When COS (R3m) (at 1 GPa) is calculated with HSEsol, the computed direct band gap is 6.150 eV.
When SiO2 (amorphous) is measured, the electron mass is 0.5 m_e (film, tunnelling effective mass, thermally grown thin oxide, Fowler-Nordheim tunnelling). When β-quartz silica (uniaxial strain ∥ [0001]: +1.6%, transverse dimensions constant) is calculated with GLLB-SC, the average electron effective mass is 0.56 m_0.
When magnesium palladium hydride (Mg<sub>2</sub>PdH<sub>4</sub>) (I4/mmm) is calculated with SOGGA11, the lowest zone-center optical phonon frequency (negative if imaginary) is 120.6 cm-1.
When LiCoN (Pmn21) is calculated with SevenNet-0 (machine-learned potential), the compression modulus is 110 GPa.
We ran DFT (PBEsol) on LuYIn<sub>6</sub> intermetallic (P4/mmm) and found that its computed energy gap is 0.00 eV.
When Mo4ReS9Te (Cm) (-2.4% biaxial strain in the (001) plane, other dimensions held) is calculated with rVV10, the mean density of states in a window of roughly ±0.4 eV centred on E<sub>F</sub> is 0.448 states/eV per atom, the max. atomic spin moment m<sub>s</sub> is 0.000 μB, the strain energy E<sub>s</sub> is 9.838 meV atom⁻¹ and the mean in-plane stress (negative in compression) is -3.177 GPa.
We ran r2SCAN meta-GGA on InB<sub>3</sub>NP<sub>3</sub> (Pm) and found that its shortest N–neighbor distance in the first coordination shell is 1.498 angstrom and its maximum first-shell bond length around nitrogen is 1.513 angstrom.
We ran r2SCAN meta-GGA on ordered Ta<sub>1.5</sub>Nb<sub>0.5</sub>O<sub>3</sub> (P-1) (under uniaxial strain of +1.2% in the [100] direction) and found that its lattice parameter along the a axis is 6.795 angstrom, its length of lattice vector b is 6.716 angstrom, its c is 6.728 angstrom, its D<sub>calc</sub> is 8.824 g/cm³, its average nearest-neighbor distance is 2.024 angstrom and its shortest Nb–neighbor distance in the first coordination shell is 2.102 angstrom.
When Mn3Pt2Fe3 (R-3m) (at 3 GPa) is calculated with PET-OMat-S (machine-learned potential) (remark: not the ground state), the atomic volume is 13.1 A^3/atom.
We ran DFT (PBEsol) on In<sub>3</sub>B<sub>2</sub>AsSb<sub>4</sub> (Imm2) and found that its mean density of states in a window of roughly ±0.2 eV centred on E<sub>F</sub> is 0.159 states/eV per atom.
We ran DFT-LDA on MnPb<sub>2</sub> intermetallic (I4/mcm) (remark: not the ground state) and found that its second-order elastic constant C<sub>13</sub> is 39.81 GPa, its second-order elastic constant C<sub>33</sub> is 115.7 GPa, its second-order elastic constant C<sub>44</sub> is 27.13 GPa, its frequency of the highest optical mode at Γ in the computed cell is 176.1 cm-1, its max. atomic spin moment m<sub>s</sub> is 2.800 μB and its orbital moment of the most magnetic element is 0.082 μB.
When SnPt2SSe5 (P3m1) is calculated with HSE06+D3, the computed direct band gap is 1.403 eV.
We ran TM on Cd<sub>3</sub>SSe<sub>2</sub> (P3m1) (remark: doubtful: it includes the strain energy of another functional's geometry) and found that its formation energy is -0.54 eV/atom.
We ran r2SCAN meta-GGA on calcium silver tin nitride (Ca<sub>4</sub>AgSnN<sub>2</sub>) (Amm2) (under uniaxial strain of +2.4% in the [001] direction) and found that its mean density of states in a window of roughly ±0.2 eV centred on E<sub>F</sub> is 0.259 states/eV per atom, its strain energy E<sub>s</sub> is 2.369 meV atom⁻¹ and its uniaxial stress σ (positive in tension) is 1.455 GPa.
When LaTiSbO<sub>6</sub> (P312) is calculated with vdW-DF-C09, the computed direct band gap is 3.059 eV.
We ran PET-OMat-S (machine-learned potential) on HfIrSn intermetallic (F-43m) and found that its compression modulus is 137 GPa.
We ran DFT-LDA on CaCrCoC2 (I-4m2) and found that its atomic volume is 11.6 A^3/atom.
We ran DFT (PBEsol) on magnesium sesquicarbide (Pnnm) ((001) biaxial strain, ε = -1%) and found that its average electron effective mass is 0.45 m_0.
When Ga<sub>2</sub>Si<sub>2</sub>O<sub>7</sub> (C2/m) is calculated with evGW0@r²SCAN, the computed direct band gap is 6.768 eV.
In experiments on CdTe (F-43m), the band gap is 1.45 eV (298 K). We ran r2SCAN meta-GGA on cadmium telluride (P4<sub>2</sub>/mnm) and found that its computed energy gap is 1.28 eV.
We ran r2SCAN meta-GGA on Ti6W5Al (Immm) (-3% uniaxial strain along [100]) and found that its atomic volume is 15.9 A^3/atom.
We ran MEAM (force field) on A15 Mo3Pt (Pm-3n) (-1% biaxial strain in the (001) plane) and found that its strain energy E<sub>s</sub> is 5.607 meV atom⁻¹ and its mean in-plane stress (negative in compression) is -6.290 GPa.
When zirconium titanium platinum silicide (Zr<sub>2</sub>TiPt<sub>4</sub>Si<sub>4</sub>) (Immm) (under uniaxial strain of +1.2% in the [010] direction) is calculated with DFT (PBEsol), the atomic volume is 15.9 A^3/atom.
We ran r²SCAN+D3(BJ) on La<sub>2</sub>S<sub>2</sub>Se (R-3m) and found that its compression modulus is 29 GPa.